DFT results

formula & system & theory & remark & result \\
\hline
reaction IrO(MeCp)* → IrO* + (MeCp)* on Ir(111) & - & harmonic transition-state theory on optB88-vdW//rev-vdW-DF2 & the same calculation in rev-vdW-DF2 missed its lab check on barriers; an adsorbate's ring lies on the surface, and has nearly left its metal; the path may rise further; only an estimate, as no saddle converged & log10 of the forward rate constant in s⁻¹ (200 °C) 4.2; log10 of the forward rate constant in s⁻¹ (300 °C) 6.0; log10 of the forward rate constant in s⁻¹ (400 °C) 7.2 \\
bond-breaking step MoI₄* → MoI₃* + I* on zinc-precovered molybdenum (110), 14.3 Zn nm⁻² & 1.12 nm² cell & harmonic transition-state theory on r2SCAN+rVV10//rev-vdW-DF2 & the same calculation in rev-vdW-DF2 missed its lab check on clean surfaces' barriers; may be too fast, as any rise to the separated fragments isn't counted & log10 of the forward rate constant in s⁻¹ (200 °C) 9.2; log10 of the forward rate constant in s⁻¹ (300 °C) 9.8; log10 of the forward rate constant in s⁻¹ (400 °C) 10.2; log10 of the reaction probability per collision from the gas (300 °C) 0.0 \\
bond-breaking step HCHO* → CH₂* + O* on fluorine-precovered ruthenium (0001), 11.8 F nm⁻² & 1.02 nm² cell & harmonic transition-state theory on rev-vdW-DF2 & this method missed its lab check on clean surfaces' barriers; the barrier may be far too high, as the path may not begin at the reactant's lowest pose & log10 of the forward rate constant in s⁻¹ (200 °C) -9.8; log10 of the forward rate constant in s⁻¹ (300 °C) -6.0; log10 of the forward rate constant in s⁻¹ (400 °C) -3.3; log10 of the backward rate constant in s⁻¹ (300 °C, per site at unit coverages) -0.2; log10 of the reaction probability per collision from the gas (300 °C, if the layer doesn't block it) -12.8 \\
the reaction N2O* → N2* + O* on Rh(111) precovered with 1.9 (MeCp) per nm² & 1.57 nm² cell & harmonic transition-state theory on rev-vdW-DF2 & this method missed its lab check on clean surfaces' barriers & log10 of the forward rate constant in s⁻¹ (200 °C) 12.5; log10 of the forward rate constant in s⁻¹ (300 °C) 12.6; log10 of the forward rate constant in s⁻¹ (400 °C) 12.8; log10 of the backward rate constant in s⁻¹ (300 °C, per site at unit coverages) -7.9; log10 of the reaction probability per collision from the gas (300 °C, if the layer doesn't block it) 0.0 \\
the reaction Ni(iPr-dad)2* → Ni(iPr-dad)* + iPr-dad* on Ni/Si-terminated NiSi(111) precovered with 0.6 iPr-dad per nm² & 1.54 nm² cell, iPr-dad: 1,4-diisopropyl-1,4-diazabutadiene & harmonic transition-state theory on RPBE//rev-vdW-DF2 & the layer rearranges into a higher form than its reference, and a lower one may exist; DFT didn't follow the whole path; may be too fast, as any rise to the separated fragments isn't counted; the reactant is unbound in this method, so this means little & log10 of the forward rate constant in s⁻¹ (200 °C) 6.2; log10 of the forward rate constant in s⁻¹ (300 °C) 7.4; log10 of the forward rate constant in s⁻¹ (400 °C) 8.3 \\